{"compound": "Ta2O5", "space_group": "Cmmm", "system": "(110) surface, 14.9 Å film", "method": "HSE06@PBE", "conduction band minimum below the vacuum level [eV]": 3.55, "observed": "Ta2O5 (phase not stated): electron affinity 3.3 eV"}
{"compound": "InCuSSe", "space_group": "Cc, #9", "system": "(010) face, 4.0 Å thick film", "method": "PBE", "conduction band minimum below the vacuum level [eV]": 4.04}
{"compound": "indium gallium selenide InGaSe2", "space_group": "R3m, #160", "system": "two-dimensional (2D) nanosheet, 1-layer", "method": "TPSS", "remark": "doubtful", "conduction band minimum below the vacuum level [eV]": 4.33}
{"compound": "Zn2SO", "space_group": "P4/mmm", "system": "(110) surface, 9.5 Å film", "method": "r2SCAN", "conduction band minimum below the vacuum level [eV]": 4.55}
{"compound": "Si2GeSn", "space_group": "P3m1, #156", "system": "(11-20) face, 8.2-Å-thick slab passivated with hydrogen", "method": "PBEsol", "conduction band minimum below the vacuum level [eV]": 3.43}
{"compound": "magnesium metasilicate (MgSiO3)", "space_group": "C2/m, #12", "system": "(100) face, 15.5 Å thick film", "method": "PBEsol", "conduction band minimum below the vacuum level [eV]": 3.28}
{"compound": "copper zirconium tungsten oxide Cu2ZrWO6", "space_group": "R-3, #148", "system": "(11-20) face, 7.8 Å thick film", "method": "PBEsol", "conduction band minimum below the vacuum level [eV]": 4.63}
{"compound": "Cd3SeS2", "space_group": "Imm2, #44", "system": "(100) face, 10.4 Å thick film", "method": "optB86b-vdW", "conduction band minimum below the vacuum level [eV]": 4.57}
{"compound": "1T-PtSSe", "system": "two-dimensional (2D) nanosheet, 1-layer", "method": "LDA", "remark": "doubtful", "conduction band minimum below the vacuum level [eV]": 4.41}
{"compound": "Rb2ClI", "space_group": "P4/mmm", "system": "(110) surface, 14.6 Å film", "method": "revPBE+D3(BJ)", "conduction band minimum below the vacuum level [eV]": 0.77}
{"compound": "rock-salt magnesium oxide", "system": "(001) face, 4.3 Å thick film", "method": "PW91", "conduction band minimum below the vacuum level [eV]": 2.01, "observed": "MgO (rocksalt, Fm-3m): electron affinity 0.85 eV (300 K)"}
{"compound": "tin disulfide (SnS2)", "system": "arsenic at the sulfur position in a sheet, substituted fraction x = 1/24", "method": "HSE06", "remark": "doubtful", "conduction band minimum below the vacuum level [eV]": 6.24}
{"compound": "InAlPSb", "space_group": "R3m", "system": "(11-20) surface, 10.5 Å film", "method": "r2SCAN", "conduction band minimum below the vacuum level [eV]": 4.34}
{"compound": "rock-salt ScN", "space_group": "Fm-3m", "system": "(001) surface, 6.8 Å film", "method": "PBEsol", "conduction band minimum below the vacuum level [eV]": 3.48}
{"compound": "Al2In3As4Sb", "space_group": "Cm, #8", "system": "(010) face, 6.4 Å thick film", "method": "PBE", "conduction band minimum below the vacuum level [eV]": 4.73}
{"compound": "BiSbTe3", "space_group": "C2/m, #12", "system": "two-dimensional (2D) nanosheet, 1-layer", "method": "HSE06", "conduction band minimum below the vacuum level [eV]": 4.15}